First-principles data

Q: What does PBE+D3 give for ordered Ga0.25Al0.75N (space group Cm, no. 8) (+1% equibiaxial strain in (001))?
A: The conduction-band effective mass is 0.30 m₀.

Q: What does GGA-PBE give for CaO?
A: The conduction-band effective mass is 0.57 m₀.
When CaO (phase not stated) is measured, the electron mass is 0.5 m_e (700 K, Hall mobility).

Task: estimate the mBJ result for BInN4Sc2 (space group P3m1, no. 156).
Answer: conduction-band effective mass 0.36 m₀

Q: What does r²SCAN give for ordered Sn0.5Ge0.5N (space group Ima2, no. 46)?
A: The conduction-band effective mass is 0.26 m₀.

Task: estimate the GGA-PBEsol result for Ba2NbO6Sc (space group Pmm2, no. 25) (+1.2% equibiaxial strain in (010)) (remark: doubtful).
Answer: conduction-band effective mass 1.00 m₀

Q: What does r²SCAN give for Pb3WO5BrCl (space group Cmcm) (-1% biaxial strain in the (010) plane) (remark: doubtful)?
A: The conduction-band effective mass is 1.76 m₀.

Q: What does AM05 give for ordered Cd0.2Zn0.8O (space group I-4m2, no. 119)?
A: The conduction-band effective mass is 0.10 m₀.

Task: estimate the GGA-PBE result for Sc2Ge2O5 (space group P-3m1).
Answer: conduction-band effective mass 0.61 m₀

Q: What does GGA-PBE give for normal spinel Mg2O4Sn?
A: The conduction-band effective mass is 0.26 m₀.

Task: estimate the r²SCAN+rVV10 result for lithium niobate-type MgO3Ti.
Answer: conduction-band effective mass 1.86 m₀

Q: What does r²SCAN give for Ca3Mn2O7 (space group Cmc21, no. 36) (-1.5% [001] uniaxial strain)?
A: The conduction-band effective mass is 0.64 m₀.

Task: estimate the revPBE result for GaAlPSb (space group Pmm2).
Answer: conduction-band effective mass 0.16 m₀

Task: estimate the GGA-PBE result for NbO8Sc2Ta (space group C2, no. 5).
Answer: conduction-band effective mass 2.38 m₀

Q: What does PW91 give for O6SrTiY2 (space group R32, no. 155)?
A: The conduction-band effective mass is 1.09 m₀.

Q: What does GFN1-xTB (tight binding) give for B4N3P (space group Cm, no. 8)?
A: The conduction-band effective mass is 1.96 m₀.

Task: estimate the rev-vdW-DF2 result for GeO3Zr (space group I4/m, no. 87) (at p = 1 GPa).
Answer: conduction-band effective mass 0.44 m₀

Q: What does GLLB-SC give for 8H-CSi?
A: The conduction-band effective mass is 0.39 m₀.
Experimentally, CSi (α, wurtzite, P63mc) has an electron mass of 0.6 m_e.

Task: estimate the optB88-vdW result for In2S3Sb2Se3 (space group R3m, no. 160) (at p = 1 GPa).
Answer: conduction-band effective mass 0.27 m₀

Task: estimate the GGA-PBEsol result for Al2LaO6Y (space group P-3m1, no. 164).
Answer: conduction-band effective mass 0.40 m₀

Task: estimate the GGA-PBEsol result for Ge2N4Sn (space group R3m, no. 160) (strained +2.4% in shear between [1-100] and [11-20]).
Answer: conduction-band effective mass 0.15 m₀

Q: What does GGA-PBE give for WMoO6 (space group P21) (remark: doubtful)?
A: The conduction-band effective mass is 0.47 m₀.

Q: What does optB88-vdW give for Sc2TiSiO7 (space group Cm) (+1% uniaxial strain along [100]) (remark: doubtful)?
A: The conduction-band effective mass is 3.01 m₀.

Task: estimate the SCAN result for HgMgTe3Zn (space group Imm2, no. 44) (+1% equibiaxial strain in (001)).
Answer: conduction-band effective mass 0.08 m₀

Task: estimate the PBE+D3(BJ) result for Cs3SbAsI9 (space group P3m1).
Answer: conduction-band effective mass 0.23 m₀

Task: estimate the PBE+D3(BJ) result for AlGa5N6 (space group P-6m2, no. 187).
Answer: conduction-band effective mass 0.17 m₀

Q: What does LDA give for monoclinic CsHO4S (-2.4% [100] uniaxial strain)?
A: The conduction-band effective mass is 0.51 m₀.

Task: estimate the r²SCAN+D3(BJ) result for AgAsHgO3 (space group Cc, no. 9).
Answer: conduction-band effective mass 2.09 m₀

Task: estimate the LDA result for CaO6SrZr2 (space group P4/mmm, no. 123).
Answer: conduction-band effective mass 0.48 m₀

Q: What does vdW-DF give for NiAs-type BaO (uniaxially strained by -2.4% along [1-100], zero transverse strain) (remark: doubtful)?
A: The conduction-band effective mass is 0.54 m₀.
Experiment gives unstrained BaO (phase not stated) an electron mass of 0.86 m_e (500 to 700 K, polaron, Hall mobility).

Task: estimate the PBE+D3(BJ) result for Br2LuO2Sc (space group P4mm, no. 99).
Answer: conduction-band effective mass 2.07 m₀

Q: What does GGA-PBEsol give for ordered AlP0.5As0.5 (space group Cm, no. 8) (at p = 3 GPa) (remark: doubtful)?
A: The conduction-band effective mass is 0.30 m₀.

Task: estimate the GGA-PBEsol result for Al3O6Sc (space group Pm, no. 6) (in the unit cell of GaAl3O6).
Answer: conduction-band effective mass 0.52 m₀